{"formula": "tetragonal PtNi3Si2", "sg": "P4mm, no. 99", "xc": "MACE-MPA-0 (machine-learned potential)", "remark": "without LO-TO splitting", "maximum zone-center phonon frequency (no LO-TO splitting) [cm^-1]": 433}
{"formula": "Ta2WRh", "sg": "Fm-3m", "xc": "vdW-DF-cx", "remark": "without LO-TO splitting", "maximum zone-center phonon frequency (no LO-TO splitting) [cm^-1]": 191}
{"formula": "hexagonal In2TaAlB8", "sg": "P6/mmm, no. 191", "xc": "PBEsol", "remark": "without LO-TO splitting", "maximum zone-center phonon frequency (no LO-TO splitting) [cm^-1]": 866}
{"formula": "SrMg2H6", "sg": "P-31m", "case": "-0.75% biaxial strain in the (11-20) plane", "xc": "HISS", "remark": "without LO-TO splitting", "maximum zone-center phonon frequency (no LO-TO splitting) [cm^-1]": 1384}
{"formula": "cubic InZrCu4", "sg": "F-43m, no. 216", "xc": "HSE06", "remark": "without LO-TO splitting", "maximum zone-center phonon frequency (no LO-TO splitting) [cm^-1]": 290}
{"formula": "WC-type zirconium monosulfide", "case": "-2% (10-10) biaxial strain", "xc": "r2SCAN", "remark": "without LO-TO splitting", "maximum zone-center phonon frequency (no LO-TO splitting) [cm^-1]": 340}
{"formula": "orthorhombic Sc3Se2S", "sg": "Immm, no. 71", "xc": "r2SCAN", "remark": "without LO-TO splitting", "maximum zone-center phonon frequency (no LO-TO splitting) [cm^-1]": 365}
{"formula": "As4S5", "sg": "P21/m", "case": "at 2 GPa", "xc": "PET-MAD-S 1.6+D3(BJ) (machine-learned potential)", "remark": "without LO-TO splitting", "maximum zone-center phonon frequency (no LO-TO splitting) [cm^-1]": 372}
{"formula": "tetragonal Sr4PBiO", "sg": "I4mm, no. 107", "xc": "SevenNet-l3i5 (machine-learned potential)", "remark": "without LO-TO splitting", "maximum zone-center phonon frequency (no LO-TO splitting) [cm^-1]": 320}
{"formula": "tetragonal CaPtLi2", "sg": "P4/mmm, no. 123", "xc": "optPBE-vdW", "remark": "without LO-TO splitting", "maximum zone-center phonon frequency (no LO-TO splitting) [cm^-1]": 386}
{"formula": "orthorhombic TaPtAl", "sg": "Imma, no. 74", "xc": "PET-OMat-S (machine-learned potential)", "remark": "without LO-TO splitting", "maximum zone-center phonon frequency (no LO-TO splitting) [cm^-1]": 499}
{"formula": "tetragonal BaAg2As2", "sg": "I4/mmm, no. 139", "case": "using the BaAg2Si2 cell parameters", "xc": "SevenNet-l3i5 (machine-learned potential)", "remark": "without LO-TO splitting", "maximum zone-center phonon frequency (no LO-TO splitting) [cm^-1]": 219}
{"formula": "ScHfZr2", "sg": "P4/mmm", "xc": "HISS+SOC", "remark": "without LO-TO splitting", "maximum zone-center phonon frequency (no LO-TO splitting) [cm^-1]": 197}
{"formula": "trigonal Co2Sn2Si", "sg": "P-3m1, no. 164", "xc": "HSE06", "remark": "without LO-TO splitting", "maximum zone-center phonon frequency (no LO-TO splitting) [cm^-1]": 370}
{"formula": "γ′-Ni3Al", "sg": "Pm-3m", "xc": "HSE06", "remark": "without LO-TO splitting", "maximum zone-center phonon frequency (no LO-TO splitting) [cm^-1]": 334}
{"formula": "NiWF6", "sg": "R-3", "xc": "r2SCAN", "remark": "without LO-TO splitting", "maximum zone-center phonon frequency (no LO-TO splitting) [cm^-1]": 606}
{"formula": "orthorhombic BaMg2SeS2", "sg": "Immm, no. 71", "case": "under uniaxial strain of +3% in the [001] direction", "xc": "r2SCAN", "remark": "without LO-TO splitting", "maximum zone-center phonon frequency (no LO-TO splitting) [cm^-1]": 291}
{"formula": "hexagonal La2Pd2GeAs", "sg": "P-6m2, no. 187", "case": "at p = 4 GPa", "xc": "r2SCAN", "remark": "without LO-TO splitting", "maximum zone-center phonon frequency (no LO-TO splitting) [cm^-1]": 222}
{"formula": "tetragonal MgCdS2", "sg": "P-4m2, no. 115", "xc": "r2SCAN", "remark": "without LO-TO splitting", "maximum zone-center phonon frequency (no LO-TO splitting) [cm^-1]": 371}
{"formula": "hexagonal NaZnSb (sodium zinc antimonide)", "sg": "P6_3mc, no. 186", "xc": "PBEsol", "remark": "without LO-TO splitting", "maximum zone-center phonon frequency (no LO-TO splitting) [cm^-1]": 194}
{"formula": "tetragonal Au5Pt", "sg": "P4/mmm, no. 123", "xc": "HSE06", "remark": "without LO-TO splitting", "maximum zone-center phonon frequency (no LO-TO splitting) [cm^-1]": 158}
{"formula": "CaMg2Hg2", "sg": "I4/mmm", "case": "on the lattice of CaMg2Au2", "xc": "PBEsol", "remark": "without LO-TO splitting", "maximum zone-center phonon frequency (no LO-TO splitting) [cm^-1]": 308}
{"formula": "rock-salt titanium carbide", "case": "under uniaxial strain of -0.75% in the [001] direction", "xc": "r2SCAN", "remark": "without LO-TO splitting", "maximum zone-center phonon frequency (no LO-TO splitting) [cm^-1]": 528}
{"formula": "orthorhombic CdHgS2", "sg": "Pmn2_1, no. 31", "xc": "r2SCAN", "remark": "without LO-TO splitting", "maximum zone-center phonon frequency (no LO-TO splitting) [cm^-1]": 284}